Relaxed structures from a DFT study of an Al vacancy near the interface of pseudomorphic Al0.25Ga0.75N on GaN(0001)

They can include metastable forms and reference structures, such as a clean host or a free molecule. Learned potentials proposed many of the starting structures, and made any amorphous part.

A periodic cell (Al19Ga140N160, charge +4, net moment 1 μB), relaxed in r2SCAN:
319
Lattice="12.7344 0 0 0 11.0283 0 0 0 25.7721" pbc="T T T"
N 0.005 1.833 0.724
N 3.189 1.833 0.67
N 6.37 1.836 0.716
N 9.553 1.831 0.677
N 1.598 4.586 0.718
N 4.783 4.586 0.715
N 7.959 4.586 0.718
N 11.148 4.587 0.724
N 0.005 7.344 0.677
N 3.191 7.345 0.718
N 6.369 7.343 0.674
N 9.553 7.346 0.724
N 1.598 10.101 0.723
N 4.777 10.103 0.722
N 7.963 10.102 0.722
N 11.145 10.101 0.724
Ga 1.603 0.916 1.354
Ga 4.773 0.917 1.354
Ga 7.966 0.916 1.355
Ga 11.141 0.915 1.356
Ga 0.006 3.669 1.367
Ga 3.189 3.663 1.355
Ga 6.37 3.669 1.369
Ga 9.554 3.663 1.355
Ga 1.591 6.429 1.354
Ga 4.784 6.427 1.357
Ga 7.955 6.429 1.356
Ga 11.152 6.43 1.357
Ga 0.004 9.177 1.356
Ga 3.187 9.182 1.366
Ga 6.37 9.176 1.355
Ga 9.554 9.184 1.367
N 1.597 0.919 3.303
N 4.776 0.92 3.303
N 7.96 0.919 3.304
N 11.142 0.919 3.304
N 0.003 3.675 3.311
N 3.187 3.673 3.304
N 6.368 3.675 3.313
N 9.551 3.673 3.304
N 1.593 6.432 3.304
N 4.779 6.431 3.306
N 7.957 6.432 3.305
N 11.146 6.433 3.304
N 0.002 9.187 3.304
N 3.186 9.187 3.311
N 6.368 9.185 3.304
N 9.552 9.189 3.311
Ga 0.002 1.836 3.937
Ga 3.185 1.838 3.943
Ga 6.369 1.836 3.941
Ga 9.552 1.837 3.941
Ga 1.596 4.594 3.939
Ga 4.776 4.594 3.943
Ga 7.961 4.594 3.941
Ga 11.143 4.595 3.937
Ga 3.186 7.35 3.94
Ga 0.002 7.352 3.94
Ga 6.368 7.351 3.944
Ga 9.552 7.351 3.938
Ga 1.593 10.109 3.937
Ga 4.778 10.109 3.937
Ga 7.959 10.109 3.938
Ga 11.145 10.109 3.938
N -0.001 1.841 5.894
N 3.183 1.843 5.902
N 6.367 1.844 5.9
N 9.55 1.842 5.896
N 1.594 4.598 5.899
N 4.775 4.599 5.904
N 7.958 4.599 5.9
N 11.142 4.599 5.894
N 0 7.356 5.895
N 3.185 7.356 5.899
N 6.366 7.357 5.902
N 9.551 7.357 5.894
N 1.591 10.114 5.895
N 4.776 10.115 5.895
N 7.958 10.115 5.895
N 11.142 10.114 5.895
Ga 1.589 0.923 6.519
Ga 4.775 0.923 6.519
Ga 7.96 0.923 6.519
Ga 11.142 0.923 6.52
Ga 3.183 3.681 6.525
Ga 6.367 3.681 6.524
Ga 9.552 3.679 6.518
Ga 12.732 3.679 6.516
Ga 1.59 6.439 6.516
Ga 4.774 6.438 6.523
Ga 7.961 6.439 6.517
Ga 11.142 6.438 6.516
Ga 3.183 9.198 6.518
Ga 6.367 9.199 6.519
Ga 9.55 9.197 6.519
Ga 12.733 9.196 6.518
N 1.587 0.928 8.485
N 4.774 0.927 8.487
N 7.957 0.929 8.485
N 11.138 0.929 8.485
N 3.183 3.685 8.502
N 6.364 3.686 8.504
N 9.55 3.683 8.484
N 12.731 3.684 8.483
N 1.587 6.444 8.482
N 4.773 6.442 8.5
N 7.96 6.446 8.483
N 11.14 6.443 8.48
N 3.182 9.204 8.487
N 6.366 9.207 8.487
N 9.547 9.204 8.486
N 12.73 9.2 8.482
Ga 3.179 1.837 9.093
Ga 6.367 1.838 9.095
Ga 9.548 1.845 9.102
Ga 12.728 1.846 9.1
Ga 1.581 4.608 9.09
Ga 4.772 4.606 9.101
Ga 7.968 4.61 9.09
Ga 11.14 4.607 9.096
Ga 3.172 7.368 9.089
Ga 6.373 7.371 9.085
Ga 9.554 7.367 9.097
Ga 12.728 7.364 9.095
Ga 1.583 10.119 9.099
Ga 4.774 10.12 9.104
Ga 7.959 10.124 9.106
Ga 11.141 10.121 9.101
N 3.179 1.836 11.075
N 6.363 1.842 11.079
N 9.54 1.848 11.076
N 12.726 1.848 11.073
N 1.579 4.613 11.069
N 4.771 4.612 11.133
N 7.972 4.619 11.07
N 11.138 4.614 11.068
N 3.169 7.374 11.069
N 6.373 7.381 11.061
N 9.552 7.372 11.068
N 12.729 7.366 11.064
N 1.58 10.122 11.071
N 4.774 10.131 11.084
N 7.955 10.136 11.085
N 11.14 10.126 11.072
Ga 3.14 3.665 11.631
Ga 6.405 3.674 11.623
Ga 4.774 6.498 11.624
Ga 1.574 0.925 11.686
Ga 4.774 0.934 11.699
Ga 7.956 0.938 11.709
Ga 11.133 0.93 11.692
Ga 9.562 3.684 11.679
Ga 12.719 3.685 11.673
Ga 1.576 6.452 11.679
Ga 7.966 6.462 11.672
Ga 11.14 6.45 11.685
Ga 3.172 9.217 11.673
Ga 6.37 9.217 11.689
Ga 9.55 9.21 11.68
Ga 12.724 9.2 11.687
N 12.73 3.688 13.64
N 7.928 6.484 13.648
N 3.179 9.212 13.643
N 9.539 9.221 13.646
N 1.613 0.95 13.665
N 4.752 0.967 13.706
N 7.95 0.983 13.719
N 11.096 0.953 13.671
N 3.168 3.646 13.678
N 6.382 3.705 13.655
N 9.553 3.652 13.655
N 1.556 6.463 13.664
N 4.801 6.492 13.669
N 11.166 6.468 13.663
N 6.364 9.178 13.672
N 12.724 9.166 13.663
Ga 4.764 4.624 13.823
Al 3.168 1.832 14.244
Ga 1.567 4.617 14.241
Ga 7.981 4.634 14.212
Ga 3.158 7.379 14.236
Al 6.383 7.381 14.231
Ga 12.719 1.848 14.257
Ga 6.343 1.901 14.297
Al 9.544 1.858 14.262
Ga 11.138 4.615 14.252
Ga 9.555 7.383 14.255
Al 12.723 7.368 14.251
Ga 1.573 10.12 14.251
Ga 4.774 10.12 14.254
Ga 7.954 10.139 14.267
Ga 11.138 10.127 14.265
N 8.185 4.739 16.138
N 6.388 7.376 16.147
N 3.163 1.804 16.155
N 9.54 1.851 16.173
N 12.724 1.881 16.231
N 1.554 4.585 16.22
N 11.183 4.596 16.225
N 0.005 7.35 16.157
N 3.167 7.391 16.216
N 9.562 7.427 16.228
N 1.603 10.082 16.223
N 4.742 10.083 16.233
N 7.983 10.14 16.243
N 11.112 10.104 16.233
N 6.32 1.999 16.412
Ga 1.525 0.871 16.848
Ga 11.138 0.918 16.848
Ga 9.602 3.655 16.846
Al 12.694 3.672 16.831
Ga 7.983 6.501 16.849
Ga 11.148 6.452 16.834
Al 3.144 9.215 16.834
Al 9.561 9.218 16.835
Ga 12.714 9.175 16.842
Ga 4.668 0.846 16.898
Ga 8.02 0.933 16.91
Ga 2.879 3.476 16.937
Ga 1.564 6.442 16.854
Ga 4.793 6.8 16.925
Ga 6.395 9.245 16.856
N 5.954 3.194 17.042
N 6.099 3.32 18.299
N 0.011 3.657 18.718
N 3.178 9.153 18.717
N 9.561 9.184 18.724
N 1.621 0.917 18.792
N 4.71 0.868 18.813
N 8.026 0.89 18.832
N 11.114 0.932 18.799
N 3.16 3.604 18.79
N 9.565 3.611 18.794
N 1.557 6.432 18.795
N 4.825 6.424 18.766
N 7.933 6.447 18.791
N 11.18 6.437 18.792
N -0.001 9.139 18.794
N 6.371 9.122 18.798
Ga 4.73 4.582 19.345
Ga 6.378 1.66 19.43
Ga -0.001 1.825 19.431
Al 9.572 1.809 19.449
Ga 1.552 4.595 19.448
Ga 11.201 4.59 19.43
Ga 3.143 7.348 19.443
Al 6.392 7.341 19.443
Al 12.732 7.349 19.419
Ga 9.602 7.388 19.43
Ga 4.755 10.034 19.444
Ga 1.587 10.082 19.428
Ga 7.987 10.055 19.448
Ga 11.149 10.102 19.426
Al 3.168 1.781 19.45
Ga 8.23 4.726 19.505
N 3.187 1.818 21.303
N 9.561 1.822 21.311
N 6.373 1.859 21.329
N 4.837 4.543 21.268
N 7.938 4.561 21.349
N 0.007 7.335 21.294
N 6.372 7.333 21.298
N 0.007 1.861 21.368
N 1.569 4.56 21.368
N 11.184 4.56 21.364
N 3.195 7.365 21.363
N 9.556 7.374 21.365
N 1.633 10.071 21.365
N 4.747 10.066 21.371
N 7.995 10.068 21.377
N 11.115 10.075 21.366
Ga 1.596 0.9 22.003
Ga 4.766 0.899 21.998
Ga 7.982 0.902 22.001
Ga 11.15 0.901 22.004
Ga 3.193 3.646 21.981
Ga 9.584 3.633 22.018
Al 0.009 3.655 22.001
Al 6.373 3.651 21.964
Ga 1.584 6.424 22.003
Ga 4.792 6.413 21.981
Ga 7.958 6.448 22.016
Ga 11.161 6.425 22.002
Ga 0.004 9.165 21.997
Al 3.185 9.172 22.001
Ga 6.37 9.168 22.009
Al 9.562 9.178 22.002
N 6.373 3.664 23.838
N 1.633 0.926 23.935
N 4.75 0.926 23.927
N 7.996 0.928 23.931
N 11.114 0.927 23.938
N 3.198 3.627 23.913
N 9.556 3.626 23.938
N 0.007 3.664 23.873
N 1.563 6.441 23.933
N 4.817 6.43 23.913
N 7.93 6.439 23.935
N 11.183 6.441 23.935
N 0.005 9.138 23.933
N 6.371 9.134 23.938
N 3.189 9.174 23.873
N 9.556 9.177 23.875
Ga 0.006 1.831 24.56
Al 3.19 1.827 24.556
Ga 6.372 1.833 24.552
Al 9.557 1.823 24.566
Ga 1.596 4.58 24.553
Ga 4.789 4.577 24.552
Ga 7.956 4.578 24.555
Ga 11.157 4.584 24.562
Al 0.006 7.343 24.564
Ga 3.19 7.342 24.553
Al 6.368 7.337 24.562
Ga 9.56 7.347 24.562
Ga 1.601 10.093 24.558
Ga 4.774 10.093 24.559
Ga 7.968 10.093 24.559
Ga 11.145 10.094 24.559

A periodic cell (Al19Ga140N160, charge +4, net moment 1 μB), relaxed in r2SCAN:
319
Lattice="12.7344 0 0 0 11.0283 0 0 0 25.7721" pbc="T T T"
N 0.002 1.847 0.723
N 3.188 1.845 0.672
N 9.55 1.845 0.67
N 6.369 1.85 0.715
N 1.594 4.601 0.723
N 4.781 4.601 0.717
N 7.956 4.601 0.716
N 11.144 4.601 0.721
N 0.002 7.36 0.677
N 3.187 7.362 0.723
N 6.369 7.361 0.677
N 9.551 7.362 0.722
N 1.596 10.116 0.722
N 4.776 10.12 0.719
N 7.962 10.12 0.72
N 11.143 10.116 0.724
Ga 1.599 0.929 1.355
Ga 4.773 0.931 1.356
Ga 7.965 0.932 1.356
Ga 11.137 0.929 1.354
Ga 0.001 3.683 1.367
Ga 3.186 3.676 1.355
Ga 6.369 3.683 1.369
Ga 9.551 3.676 1.354
Ga 1.587 6.444 1.357
Ga 4.783 6.443 1.355
Ga 7.955 6.442 1.355
Ga 11.149 6.444 1.355
Ga 0.001 9.191 1.356
Ga 3.186 9.199 1.367
Ga 6.369 9.194 1.355
Ga 9.551 9.198 1.366
N 1.592 0.924 3.303
N 4.773 0.924 3.305
N 7.957 0.924 3.305
N 11.136 0.924 3.303
N 3.182 3.677 3.304
N 6.365 3.678 3.313
N 9.546 3.677 3.303
N 12.731 3.68 3.31
N 1.587 6.438 3.304
N 4.775 6.436 3.304
N 7.954 6.436 3.304
N 11.141 6.437 3.303
N 3.183 9.194 3.311
N 6.365 9.192 3.304
N 9.546 9.194 3.311
N 12.731 9.191 3.304
Ga 3.181 1.841 3.943
Ga 6.365 1.84 3.943
Ga 9.547 1.841 3.944
Ga 12.731 1.84 3.937
Ga 1.589 4.598 3.937
Ga 4.772 4.598 3.941
Ga 7.957 4.598 3.941
Ga 11.138 4.599 3.937
Ga 3.181 7.354 3.937
Ga 6.365 7.355 3.94
Ga 9.548 7.354 3.938
Ga 12.73 7.355 3.941
Ga 1.588 10.112 3.937
Ga 4.774 10.113 3.94
Ga 7.956 10.113 3.941
Ga 11.14 10.113 3.938
N 3.179 1.836 5.9
N 6.362 1.837 5.904
N 9.543 1.836 5.902
N 12.726 1.837 5.894
N 1.584 4.594 5.894
N 4.77 4.594 5.9
N 7.951 4.593 5.901
N 11.134 4.595 5.895
N 9.544 7.35 5.895
N 3.177 7.35 5.894
N 6.362 7.351 5.897
N 12.726 7.35 5.896
N 1.584 10.107 5.893
N 4.77 10.109 5.899
N 7.953 10.11 5.901
N 11.136 10.108 5.895
Ga 1.581 0.916 6.515
Ga 4.769 0.917 6.523
Ga 7.953 0.917 6.526
Ga 11.137 0.916 6.519
Ga 3.174 3.676 6.516
Ga 6.36 3.675 6.524
Ga 9.545 3.676 6.519
Ga 12.725 3.675 6.518
Ga 1.584 6.432 6.516
Ga 4.768 6.434 6.518
Ga 7.953 6.433 6.519
Ga 11.135 6.431 6.521
Ga 3.174 9.188 6.515
Ga 6.361 9.187 6.519
Ga 9.546 9.186 6.52
Ga 12.726 9.188 6.518
N 1.577 0.912 8.479
N 4.767 0.913 8.499
N 7.948 0.913 8.504
N 11.132 0.911 8.485
N 3.169 3.673 8.482
N 6.356 3.669 8.504
N 9.541 3.672 8.486
N 12.719 3.671 8.485
N 1.579 6.429 8.48
N 4.766 6.431 8.485
N 7.95 6.427 8.486
N 11.13 6.427 8.488
N 3.171 9.184 8.482
N 6.359 9.18 8.487
N 9.542 9.18 8.489
N 12.723 9.185 8.482
Ga 3.162 1.834 9.082
Ga 6.357 1.83 9.102
Ga 9.55 1.837 9.094
Ga 12.722 1.832 9.097
Ga 1.575 4.593 9.094
Ga 4.754 4.596 9.09
Ga 7.957 4.595 9.096
Ga 11.131 4.591 9.105
Ga 3.168 7.345 9.095
Ga 6.361 7.342 9.101
Ga 9.54 7.342 9.108
Ga 12.722 7.347 9.098
Ga 1.577 10.103 9.096
Ga 4.764 10.092 9.089
Ga 7.951 10.093 9.095
Ga 11.134 10.102 9.101
N 3.157 1.831 11.057
N 6.353 1.826 11.133
N 9.549 1.837 11.075
N 12.719 1.828 11.07
N 1.571 4.59 11.065
N 4.746 4.597 11.07
N 7.954 4.591 11.079
N 11.119 4.586 11.082
N 3.164 7.341 11.067
N 6.363 7.336 11.078
N 9.533 7.332 11.087
N 12.718 7.343 11.066
N 1.574 10.102 11.068
N 4.764 10.083 11.07
N 7.949 10.087 11.076
N 11.13 10.099 11.075
Ga 4.718 0.885 11.623
Ga 7.987 0.887 11.633
Ga 6.347 3.711 11.623
Ga 1.567 0.906 11.681
Ga 11.138 0.904 11.687
Ga 3.152 3.668 11.668
Ga 9.537 3.671 11.701
Ga 12.716 3.667 11.673
Ga 1.571 6.426 11.684
Ga 4.756 6.44 11.679
Ga 7.947 6.419 11.711
Ga 11.134 6.425 11.693
Ga 3.157 9.174 11.671
Ga 6.356 9.169 11.686
Ga 9.549 9.168 11.682
Ga 12.721 9.176 11.687
N 3.152 3.626 13.645
N 12.709 3.666 13.638
N 3.166 9.181 13.638
N 1.606 0.926 13.66
N 4.711 0.909 13.666
N 7.987 0.915 13.682
N 11.096 0.921 13.666
N 9.513 3.632 13.706
N 6.33 3.675 13.654
N 1.545 6.442 13.662
N 7.908 6.396 13.723
N 11.159 6.44 13.671
N 4.792 6.451 13.657
N 6.358 9.134 13.674
N 12.722 9.144 13.664
N 9.537 9.164 13.652
Ga 6.345 1.813 13.824
Al 3.15 1.838 14.225
Al 9.556 1.829 14.246
Ga 12.719 1.831 14.246
Ga 4.727 4.596 14.21
Ga 4.76 10.071 14.238
Ga 7.951 10.072 14.248
Ga 7.913 4.542 14.299
Ga 1.563 4.591 14.251
Ga 11.13 4.594 14.257
Ga 3.16 7.342 14.251
Al 6.352 7.33 14.264
Ga 9.54 7.322 14.272
Al 12.721 7.344 14.254
Ga 1.572 10.1 14.256
Ga 11.136 10.091 14.259
N 3.163 1.851 16.14
N 4.539 4.728 16.135
N 9.578 1.837 16.157
N 12.728 1.881 16.221
N 1.53 4.579 16.224
N 11.163 4.579 16.23
N 6.365 7.348 16.177
N 9.528 7.339 16.245
N 12.723 7.347 16.159
N 3.16 7.393 16.225
N 1.614 10.096 16.23
N 4.743 10.07 16.22
N 7.989 10.065 16.227
N 11.105 10.074 16.232
N 7.831 4.476 16.414
Ga 1.538 0.909 16.841
Ga 11.2 0.886 16.847
Ga 3.118 3.665 16.845
Al 12.729 3.677 16.833
Ga 1.567 6.434 16.834
Ga 4.763 6.497 16.847
Al 9.581 9.134 16.838
Al 3.141 9.163 16.83
Ga 12.733 9.169 16.842
Ga 8.285 0.744 16.941
Ga 4.449 0.752 16.922
Ga 9.663 3.624 16.9
Ga 11.154 6.434 16.853
Ga 7.93 6.477 16.912
Ga 6.366 9.177 16.863
N 6.984 3.561 17.043
N 6.798 3.626 18.302
N 0.014 3.678 18.721
N 3.195 9.221 18.716
N 9.565 9.206 18.722
N 8.028 0.929 18.792
N 11.127 0.944 18.792
N 1.642 0.956 18.787
N 4.754 0.967 18.765
N 3.19 3.646 18.787
N 9.615 3.641 18.815
N 1.57 6.464 18.793
N 4.822 6.483 18.793
N 7.949 6.51 18.833
N 11.19 6.464 18.803
N 0.012 9.165 18.794
N 6.373 9.165 18.803
Ga 6.397 1.805 19.345
Ga 0.013 1.855 19.431
Al 3.171 1.861 19.439
Ga 1.547 4.619 19.43
Ga 11.203 4.62 19.444
Ga 8.102 4.693 19.43
Al 0.01 7.372 19.42
Ga 3.152 7.412 19.43
Ga 9.597 7.396 19.446
Ga 1.595 10.124 19.425
Ga 4.781 10.087 19.445
Ga 11.157 10.114 19.428
Al 9.603 1.851 19.451
Ga 4.531 4.763 19.501
Al 6.381 7.375 19.45
Ga 7.984 10.069 19.452
N 3.193 1.853 21.294
N 6.378 1.918 21.268
N 9.565 1.851 21.304
N 4.815 4.596 21.347
N 7.934 4.592 21.331
N 0.012 7.365 21.296
N 6.374 7.374 21.311
N 0.011 1.889 21.366
N 1.57 4.589 21.364
N 11.189 4.592 21.374
N 3.194 7.409 21.363
N 9.564 7.408 21.377
N 1.633 10.105 21.362
N 4.753 10.115 21.364
N 8 10.108 21.372
N 11.119 10.103 21.366
Ga 1.601 0.929 22
Ga 4.779 0.948 21.981
Ga 7.978 0.944 21.982
Ga 11.153 0.928 22.004
Al 0.008 3.685 22.002
Ga 3.171 3.667 22.014
Al 6.384 3.695 21.964
Ga 9.57 3.68 21.999
Ga 1.588 6.455 22.001
Ga 4.793 6.484 22.017
Ga 7.964 6.464 22.002
Ga 11.165 6.455 22.005
Ga 0.008 9.193 21.997
Al 3.186 9.212 21.998
Ga 6.377 9.204 22.011
Al 9.566 9.207 22.005
N 6.372 3.688 23.838
N 1.635 0.951 23.933
N 4.754 0.958 23.913
N 7.991 0.957 23.914
N 11.114 0.951 23.936
N 3.192 3.649 23.933
N 9.553 3.65 23.928
N 0.007 3.687 23.875
N 1.564 6.465 23.934
N 4.815 6.463 23.937
N 7.929 6.462 23.931
N 11.183 6.465 23.938
N 0.006 9.162 23.933
N 3.192 9.204 23.87
N 6.372 9.164 23.938
N 9.555 9.204 23.877
Al 3.191 1.847 24.56
Al 9.555 1.85 24.556
Ga 0.006 1.854 24.559
Ga 6.373 1.86 24.552
Ga 1.59 4.606 24.561
Ga 4.79 4.601 24.555
Ga 7.958 4.603 24.552
Ga 11.153 4.605 24.558
Al 0.005 7.365 24.564
Ga 3.185 7.372 24.561
Al 6.375 7.365 24.566
Ga 9.557 7.37 24.559
Ga 1.601 10.117 24.557
Ga 4.776 10.122 24.555
Ga 7.969 10.123 24.556
Ga 11.145 10.117 24.559

A periodic cell (Al19Ga140N160, net moment 1 μB), relaxed in r2SCAN:
319
Lattice="12.7344 0 0 0 11.0283 0 0 0 25.7721" pbc="T T T"
N 3.182 1.839 0.67
N 6.366 1.841 0.712
N 9.55 1.839 0.67
N 12.733 1.841 0.715
N 1.589 4.595 0.715
N 4.776 4.595 0.712
N 7.956 4.595 0.712
N 11.143 4.595 0.715
N 3.182 7.355 0.714
N 6.366 7.353 0.669
N 9.55 7.355 0.715
N 12.733 7.353 0.669
N 1.592 10.109 0.715
N 4.772 10.109 0.715
N 7.959 10.109 0.715
N 11.14 10.109 0.715
Ga 1.595 0.923 1.341
Ga 4.769 0.923 1.339
Ga 7.962 0.923 1.34
Ga 11.136 0.923 1.341
Ga 3.183 3.671 1.339
Ga 9.549 3.671 1.34
Ga 1.585 6.437 1.34
Ga 4.779 6.436 1.339
Ga 7.952 6.437 1.339
Ga 11.147 6.437 1.341
Ga 6.366 9.185 1.341
Ga 12.733 9.185 1.34
Ga 6.366 3.677 1.351
Ga 12.733 3.677 1.352
Ga 3.182 9.191 1.352
Ga 9.55 9.191 1.352
N 1.592 0.921 3.295
N 4.772 0.921 3.294
N 7.959 0.921 3.294
N 11.139 0.921 3.295
N 3.182 3.675 3.294
N 6.366 3.677 3.301
N 9.549 3.675 3.294
N 12.733 3.677 3.302
N 1.588 6.435 3.294
N 4.776 6.435 3.293
N 7.956 6.435 3.294
N 11.143 6.435 3.295
N 3.182 9.191 3.302
N 6.366 9.189 3.295
N 9.55 9.191 3.302
N 12.733 9.189 3.295
Ga -0.001 1.838 3.932
Ga 3.182 1.839 3.935
Ga 6.366 1.838 3.932
Ga 9.549 1.839 3.936
Ga 1.591 4.596 3.932
Ga 4.773 4.596 3.932
Ga 7.959 4.596 3.932
Ga 11.141 4.596 3.933
Ga -0.001 7.353 3.936
Ga 3.182 7.352 3.932
Ga 6.366 7.353 3.935
Ga 9.55 7.352 3.933
Ga 1.59 10.11 3.933
Ga 4.775 10.111 3.932
Ga 7.957 10.111 3.932
Ga 11.142 10.11 3.933
N -0.001 1.838 5.886
N 3.182 1.839 5.888
N 6.366 1.838 5.886
N 9.55 1.839 5.888
N 1.591 4.596 5.886
N 4.774 4.596 5.886
N 7.958 4.596 5.886
N 11.141 4.596 5.886
N -0.001 7.353 5.888
N 3.182 7.352 5.886
N 6.366 7.353 5.888
N 9.55 7.352 5.886
N 1.59 10.11 5.886
N 4.774 10.11 5.886
N 7.958 10.11 5.886
N 11.142 10.11 5.886
Ga 1.59 0.919 6.524
Ga 4.774 0.919 6.523
Ga 7.957 0.919 6.523
Ga 11.142 0.919 6.524
Ga -0.001 3.677 6.524
Ga 3.182 3.677 6.523
Ga 6.366 3.677 6.523
Ga 9.55 3.677 6.524
Ga 1.591 6.434 6.524
Ga 4.774 6.434 6.524
Ga 7.958 6.434 6.524
Ga 11.141 6.434 6.524
Ga -0.001 9.191 6.525
Ga 3.182 9.191 6.524
Ga 6.366 9.191 6.523
Ga 9.55 9.191 6.524
N 1.589 0.919 8.476
N 4.774 0.919 8.476
N 7.957 0.919 8.476
N 11.143 0.919 8.476
N -0.001 3.676 8.479
N 3.182 3.677 8.476
N 6.366 3.677 8.478
N 9.55 3.677 8.476
N 1.59 6.434 8.477
N 4.773 6.434 8.476
N 7.958 6.434 8.476
N 11.142 6.434 8.477
N -0.001 9.19 8.478
N 3.182 9.191 8.479
N 6.366 9.192 8.475
N 9.55 9.191 8.479
Ga -0.001 1.837 9.116
Ga 3.181 1.839 9.11
Ga 6.366 1.838 9.114
Ga 9.551 1.838 9.11
Ga 1.592 4.596 9.116
Ga 4.773 4.597 9.114
Ga 7.959 4.597 9.114
Ga 11.141 4.597 9.115
Ga -0.001 7.352 9.115
Ga 3.182 7.351 9.116
Ga 6.365 7.354 9.111
Ga 9.55 7.352 9.115
Ga 1.59 10.11 9.116
Ga 4.775 10.11 9.114
Ga 7.957 10.11 9.114
Ga 11.143 10.11 9.116
N -0.001 1.836 11.07
N 3.18 1.838 11.059
N 6.366 1.836 11.069
N 9.552 1.838 11.06
N 1.593 4.597 11.069
N 4.772 4.598 11.068
N 7.96 4.598 11.069
N 11.141 4.598 11.069
N 3.182 7.35 11.069
N -0.001 7.352 11.068
N 6.366 7.356 11.06
N 9.552 7.351 11.069
N 1.588 10.111 11.071
N 4.776 10.11 11.068
N 7.956 10.11 11.068
N 11.144 10.111 11.071
Ga 1.592 0.92 11.71
Ga 4.769 0.92 11.703
Ga 7.962 0.92 11.703
Ga 11.14 0.92 11.709
Ga 0 3.677 11.7
Ga 3.182 3.674 11.709
Ga 6.364 3.678 11.695
Ga 9.551 3.673 11.704
Ga 1.59 6.433 11.713
Ga 4.776 6.436 11.709
Ga 7.955 6.438 11.704
Ga 11.143 6.434 11.711
Ga -0.001 9.188 11.711
Ga 3.182 9.19 11.7
Ga 6.365 9.19 11.71
Ga 9.55 9.191 11.699
N -0.001 3.676 13.646
N 6.365 3.679 13.646
N 3.181 9.19 13.646
N 9.55 9.191 13.646
N 1.619 0.935 13.67
N 4.736 0.938 13.658
N 7.995 0.939 13.659
N 11.111 0.936 13.67
N 3.181 3.636 13.66
N 9.552 3.636 13.659
N 1.561 6.449 13.672
N 11.171 6.45 13.672
N 4.809 6.457 13.66
N 7.923 6.459 13.659
N 6.365 9.161 13.671
N 12.733 9.152 13.671
Ga -0.001 1.839 14.284
Al 3.181 1.84 14.27
Ga 6.364 1.848 14.267
Al 9.55 1.839 14.269
Ga 1.596 4.591 14.289
Ga 4.779 4.594 14.301
Ga 7.95 4.594 14.271
Ga 11.139 4.592 14.285
Al 0 7.349 14.275
Ga 3.187 7.35 14.29
Al 6.364 7.356 14.271
Ga 9.546 7.352 14.286
Ga 1.591 10.108 14.286
Ga 4.771 10.115 14.286
Ga 7.959 10.115 14.285
Ga 11.142 10.108 14.285
N 6.366 1.629 16.169
N 3.171 1.835 16.168
N 9.56 1.833 16.169
N 12.732 1.873 16.244
N 1.545 4.574 16.245
N 11.185 4.575 16.244
N 4.643 4.673 16.191
N 8.134 4.7 16.171
N 3.171 7.402 16.245
N 6.364 7.367 16.169
N 9.56 7.402 16.244
N 12.733 7.351 16.17
N 1.615 10.095 16.244
N 4.731 10.082 16.244
N 7.999 10.082 16.245
N 11.116 10.093 16.244
Ga 1.59 0.922 16.849
Ga 11.144 0.919 16.849
Al 0.002 3.671 16.846
Ga 1.588 6.431 16.842
Ga 11.147 6.434 16.844
Ga -0.001 9.18 16.847
Al 3.171 9.191 16.845
Ga 6.362 9.194 16.845
Al 9.56 9.194 16.845
Ga 4.733 0.917 16.859
Ga 7.997 0.915 16.861
Ga 9.57 3.648 16.86
Ga 3.185 3.663 16.851
Ga 4.786 6.444 16.85
Ga 7.942 6.471 16.857
N 12.732 3.673 18.739
N 3.176 9.194 18.739
N 9.554 9.193 18.738
N 1.622 0.939 18.809
N 4.731 0.933 18.811
N 8 0.933 18.812
N 11.109 0.939 18.809
N 3.172 3.635 18.811
N 9.559 3.634 18.812
N 1.556 6.451 18.805
N 4.804 6.466 18.81
N 7.927 6.466 18.811
N 11.175 6.451 18.805
N 6.365 9.155 18.807
N 12.732 9.152 18.807
N 6.367 3.677 19.028
Ga -0.001 1.844 19.415
Al 3.178 1.84 19.418
Ga 6.365 1.789 19.415
Al 9.554 1.837 19.421
Ga 1.578 4.593 19.411
Ga 4.731 4.622 19.408
Ga 8.001 4.623 19.414
Ga 11.156 4.594 19.414
Al -0.001 7.353 19.408
Ga 3.174 7.365 19.41
Al 6.363 7.357 19.416
Ga 9.558 7.366 19.413
Ga 1.593 10.108 19.413
Ga 4.763 10.098 19.414
Ga 7.967 10.097 19.414
Ga 11.139 10.108 19.414
N 3.181 1.838 21.305
N 9.551 1.838 21.306
N 6.366 7.355 21.304
N 12.733 7.353 21.299
N 6.366 1.865 21.379
N 12.733 1.877 21.372
N 1.555 4.577 21.37
N 4.797 4.583 21.377
N 7.935 4.583 21.378
N 11.176 4.577 21.371
N 3.179 7.393 21.37
N 9.552 7.393 21.37
N 1.622 10.092 21.371
N 4.739 10.089 21.371
N 7.992 10.089 21.372
N 11.109 10.091 21.372
Ga 1.595 0.923 21.978
Ga 4.761 0.919 21.98
Ga 7.969 0.919 21.981
Ga 11.137 0.922 21.979
Al -0.001 3.677 21.978
Ga 3.176 3.668 21.979
Al 6.365 3.678 21.963
Ga 9.556 3.668 21.981
Ga 1.583 6.438 21.975
Ga 4.778 6.445 21.978
Ga 7.953 6.445 21.98
Ga 11.149 6.438 21.976
Al 3.179 9.191 21.977
Ga 6.365 9.185 21.977
Al 9.552 9.191 21.978
Ga 12.733 9.182 21.975
N 1.625 0.94 23.933
N 4.738 0.939 23.934
N 7.993 0.939 23.934
N 11.107 0.939 23.933
N 3.181 3.636 23.933
N 9.55 3.636 23.934
N 6.366 3.677 23.86
N 12.733 3.677 23.869
N 1.555 6.454 23.931
N 4.808 6.456 23.933
N 7.923 6.456 23.933
N 11.176 6.454 23.931
N 3.181 9.191 23.869
N 6.365 9.152 23.932
N 9.55 9.191 23.869
N 12.733 9.15 23.931
Ga -0.001 1.843 24.537
Al 3.181 1.839 24.545
Ga 6.366 1.845 24.533
Al 9.55 1.838 24.546
Ga 1.586 4.594 24.536
Ga 4.779 4.593 24.532
Ga 7.952 4.593 24.532
Ga 11.146 4.595 24.537
Al -0.001 7.353 24.544
Ga 3.181 7.358 24.535
Al 6.365 7.354 24.545
Ga 9.551 7.358 24.536
Ga 1.594 10.107 24.536
Ga 4.769 10.107 24.537
Ga 7.962 10.107 24.537
Ga 11.138 10.107 24.536
